| Formula | System | Method | Remark | Result |
|---|---|---|---|---|
| amorphous oxide of In and Ga in the atomic ratio 1:2 | Ga atom (bonded to 5 O; to 6 O without the defect; 2.40 Å from the defect) at an O vacancy holding one H (charge -1; as H on metal; the missing O was bonded to 1 In and 3 Ga; nearest metals In at 2.0 Å, Ga at 2.1 Å, Ga at 2.2 Å, Ga at 2.4 Å and Ga at 3.2 Å) | r2SCAN meta-GGA | such values missed their lab check; a learned potential made the glass; metals trap two of the electrons, and in HSE06 such forms are almost never as stable as charge +1 | ⁷¹Ga NMR quadrupolar coupling parameter C_Q -26.1 MHz; η$_Q$ 0.44 |
| amorphous indium gallium zinc oxide with an atomic ratio of In:Ga:Zn = 2:3:1 | Ga atom (bonded to 4 O; 3.37 Å from the defect) at an O vacancy holding two H (charge +2; as one H on metal and a hydroxyl; the missing O was bonded to 2 In, 1 Ga and 1 Zn; nearest metals Ga at 1.8 Å, In at 2.2 Å, Zn at 2.5 Å, In at 2.5 Å and In at 3.6 Å) | r2SCAN meta-GGA | such values missed their lab check; a learned potential made the glass | ⁷¹Ga NMR quadrupolar coupling parameter C_Q 12.1 MHz; η$_Q$ 0.20 |
| amorphous indium gallium zinc oxide with an atomic ratio of In:Ga:Zn = 2:1:1 | Ga atom (bonded to 5 O at 1.85 to 2.28 Å), sample 4, generated by quenching, no defect introduced | r2SCAN meta-GGA | such values missed their lab check; a learned potential made the glass | ⁷¹Ga NMR quadrupolar coupling parameter C_Q 24.0 MHz; η$_Q$ 0.41 |
| amorphous oxide of In and Ga in the atomic ratio 1:1 | Ga atom (neighbours O at 1.82, 1.82 and 1.97 Å; H at 1.54 Å; nearest metal Ga at 2.91 Å; 1.54 Å from the defect) at an O vacancy holding two H (charge 0; as two H on metals; the missing O was bonded to 1 In and 2 Ga; nearest metals Ga at 1.9 Å, Ga at 2.0 Å, In at 2.2 Å, In at 3.5 Å and Ga at 3.7 Å) | LAK on r²SCAN geometries | such values missed their lab check; a learned potential made the glass | ⁷¹Ga NMR quadrupolar coupling parameter C_Q 31.1 MHz; η$_Q$ 0.19 |
| underdense amorphous InGaZnO$_4$ of density 5.53 g/cm³ | Ga atom (bonded to 4 O at 1.85 to 1.89 Å), sample 2, generated by quenching, no defect introduced | HSE06 on r²SCAN geometries | such values missed their lab check; a learned potential made the glass | ⁷¹Ga NMR quadrupolar coupling parameter C_Q -11.1 MHz |
| amorphous indium gallium zinc oxide with an atomic ratio of In:Ga:Zn = 1:1:2 | Ga atom (bonded to 4 O; 3.80 Å from the defect) at an O vacancy holding two H (charge +2; as one H on metal and a hydroxyl; the missing O was bonded to 1 In and 3 Zn; nearest metals Zn at 2.0 Å, Zn at 2.0 Å, In at 2.1 Å, Zn at 2.4 Å and Zn at 3.6 Å) | HSE06 on r²SCAN geometries | such values missed their lab check; a learned potential made the glass | ⁷¹Ga NMR quadrupolar coupling parameter C_Q -15.1 MHz |
| amorphous Ga2O3 | Ga atom (bonded to 4 O and 1 H; to 5 O without the defect; 1.64 Å from the defect) at an O vacancy holding one H (charge -1; as H on metal; the missing O was bonded to 3 Ga; nearest metals Ga at 1.6 Å, Ga at 1.9 Å, Ga at 2.4 Å, Ga at 3.2 Å and Ga at 3.5 Å) | LAK on r²SCAN geometries | such values missed their lab check; a learned potential made the glass; metals trap two of the electrons, and in HSE06 such forms are almost never as stable as charge +1 | ⁷¹Ga NMR quadrupolar coupling parameter C_Q 16.2 MHz |
| amorphous indium gallium zinc oxide with an atomic ratio of In:Ga:Zn = 2:2:1 | Ga atom (bonded to 4 O; 2.68 Å from the defect) at interstitial H (charge -1; as H on metal; nearest metals In at 1.8 Å, In at 1.9 Å, Ga at 2.7 Å, Ga at 3.2 Å and In at 3.4 Å) | HSE06 on r²SCAN geometries | such values missed their lab check; a learned potential made the glass; usually not the lowest form at this charge; the sign means little, as η is near 1 | ⁷¹Ga NMR quadrupolar coupling parameter C_Q -13.1 MHz |
| amorphous In-Ga-Zn oxide (In:Ga:Zn = 1:2:1) | Ga atom (bonded to 4 O; 2.89 Å from the defect) at interstitial H (charge +1; as a hydroxyl; nearest metals Ga at 2.3 Å, Zn at 2.4 Å, Ga at 2.5 Å, Zn at 2.7 Å and Ga at 2.9 Å) | HSE06 on r²SCAN geometries | such values missed their lab check; a learned potential made the glass | ⁷¹Ga NMR quadrupolar coupling parameter C_Q 32.7 MHz |
| amorphous In-Ga oxide (In:Ga = 1:5) | Ga atom (with a share of the trapped electrons; neighbours O at 1.91, 1.94, 2.05 and 2.14 Å; nearest metal In at 2.64 Å; 1.76 Å from the defect) at an O vacancy (charge 0; the missing O was bonded to 1 In and 2 Ga; nearest metals In at 1.5 Å, Ga at 1.8 Å, Ga at 2.5 Å, Ga at 3.4 Å and Ga at 3.7 Å) | HSE06 on r²SCAN geometries | such values missed their lab check; a learned potential made the glass | ⁷¹Ga NMR quadrupolar coupling parameter C_Q 24.0 MHz; η$_Q$ 0.44 |
| amorphous In-Ga-Zn oxide (In:Ga:Zn = 1:3:2) | Ga atom (bonded to 4 O at 1.80 to 1.88 Å), defect-free, quenched sample 1 | LAK on r²SCAN geometries | such values missed their lab check; a learned potential made the glass | ⁷¹Ga NMR quadrupolar coupling parameter C_Q 23.0 MHz |
| amorphous indium gallium zinc oxide with an atomic ratio of In:Ga:Zn = 4:2:3 | Ga atom (bonded to 5 O at 1.89 to 2.03 Å), sample 3, generated by quenching, no defect introduced | HSE06 on r²SCAN geometries | such values missed their lab check; a learned potential made the glass | ⁷¹Ga NMR quadrupolar coupling parameter C_Q 13.9 MHz |
| amorphous indium gallium zinc oxide with an atomic ratio of In:Ga:Zn = 4:1:1 | Ga atom (bonded to 5 O at 1.85 to 2.30 Å), sample 1, generated by quenching, no defect introduced | HSE06 on r²SCAN geometries | such values missed their lab check; a learned potential made the glass; the sign means little, as η is near 1 | ⁷¹Ga NMR quadrupolar coupling parameter C_Q -18.5 MHz |
| amorphous oxide of In and Ga in the atomic ratio 2:1 | Ga atom (bonded to 4 O; 3.14 Å from the defect) at an O vacancy (charge +2; the missing O was bonded to 1 In and 2 Ga; nearest metals Ga at 2.3 Å, Ga at 2.4 Å, In at 2.4 Å, Ga at 3.1 Å and Ga at 3.1 Å) | r2SCAN meta-GGA | such values missed their lab check; a learned potential made the glass; the structure isn't a minimum in HSE06; includes a lasting rearrangement of the glass | ⁷¹Ga NMR quadrupolar coupling parameter C_Q -7.2 MHz; η$_Q$ 0.66 |
| amorphous oxide of Ga and Zn in the atomic ratio 1:1 | Ga atom (bonded to 4 O; 3.01 Å from the defect) at an O vacancy holding two H (charge 0; as two H on metals; the missing O was bonded to 2 Ga and 1 Zn; nearest metals Ga at 1.8 Å, Zn at 1.9 Å, Ga at 2.2 Å, Zn at 3.2 Å and Ga at 3.2 Å) | HSE06 on r²SCAN geometries | such values missed their lab check; a learned potential made the glass | ⁷¹Ga NMR quadrupolar coupling parameter C_Q 15.6 MHz |
| amorphous oxide of Ga and Zn in the atomic ratio 5:1 | Ga atom (with a share of the trapped electrons; neighbours O at 1.88, 1.90 and 1.91 Å; nearest metal Ga at 2.44 Å; 1.65 Å from the defect) at an O vacancy (charge 0; the missing O was bonded to 3 Ga; nearest metals Ga at 1.5 Å, Ga at 1.6 Å, Ga at 2.2 Å, Ga at 3.4 Å and Ga at 3.7 Å) | LAK on r²SCAN geometries | such values missed their lab check; a learned potential made the glass | ⁷¹Ga NMR quadrupolar coupling parameter C_Q -33.8 MHz; η$_Q$ 0.24 |
| amorphous oxide of Ga and Zn in the atomic ratio 1:2 | Ga atom (bonded to 5 O; 3.80 Å from the defect) at an O vacancy holding two H (charge +2; as one H on metal and a hydroxyl; the missing O was bonded to 2 Ga and 1 Zn; nearest metals Ga at 1.8 Å, Ga at 1.9 Å, Zn at 2.3 Å, Zn at 2.7 Å and Zn at 3.6 Å) | r2SCAN meta-GGA | such values missed their lab check; a learned potential made the glass | ⁷¹Ga NMR quadrupolar coupling parameter C_Q 35.7 MHz; η$_Q$ 0.79 |
| amorphous oxide of Ga and Zn in the atomic ratio 1:5 | Ga atom (bonded to 4 O; to 5 O without the defect; 2.40 Å from the defect) at an O vacancy (charge +2; the missing O was bonded to 1 Ga and 3 Zn; nearest metals Zn at 2.1 Å, Zn at 2.2 Å, Zn at 2.3 Å, Ga at 2.4 Å and Zn at 3.5 Å) | LAK on r²SCAN geometries | such values missed their lab check; a learned potential made the glass; includes a lasting rearrangement of the glass; the sign means little, as η is near 1 | ⁷¹Ga NMR quadrupolar coupling parameter C_Q 12.7 MHz |
| amorphous indium gallium zinc oxide with an atomic ratio of In:Ga:Zn = 1:4:1 | Ga atom (bonded to 5 O; 3.58 Å from the defect) at interstitial H (charge -1; as H on metal; nearest metals Ga at 1.6 Å, Ga at 2.2 Å, Ga at 3.2 Å, Ga at 3.3 Å and In at 3.4 Å) | LAK on r²SCAN geometries | such values missed their lab check; a learned potential made the glass; usually not the lowest form at this charge; includes a lasting rearrangement of the glass | ⁷¹Ga NMR quadrupolar coupling parameter C_Q -22.0 MHz |
| amorphous indium gallium zinc oxide with an atomic ratio of In:Ga:Zn = 3:1:2 | Ga atom (bonded to 4 O at 1.82 to 1.88 Å), sample 5, generated by quenching, no defect introduced | r²SCAN with semicore states | such values missed their lab check; a learned potential made the glass | ⁷¹Ga NMR quadrupolar coupling parameter C_Q 24.7 MHz |
| amorphous oxide of In and Ga in the atomic ratio 3:1 | Ga atom (bonded to 4 O; 3.84 Å from the defect) at an O vacancy holding one H (charge +1; as H on metal; the missing O was bonded to 4 In; nearest metals In at 2.1 Å, In at 2.2 Å, In at 2.3 Å, In at 3.0 Å and Ga at 3.3 Å) | r2SCAN meta-GGA | such values missed their lab check; a learned potential made the glass; the sign means little, as η is near 1 | ⁷¹Ga NMR quadrupolar coupling parameter C_Q 18.2 MHz; η$_Q$ 0.95 |
| amorphous In-Ga-Zn oxide (In:Ga:Zn = 3:2:1) | Ga atom (bonded to 4 O at 1.83 to 1.86 Å), defect-free, quenched sample 2 | HSE06 on r²SCAN geometries | such values missed their lab check; a learned potential made the glass; the sign means little, as η is near 1 | ⁷¹Ga NMR quadrupolar coupling parameter C_Q -11.3 MHz |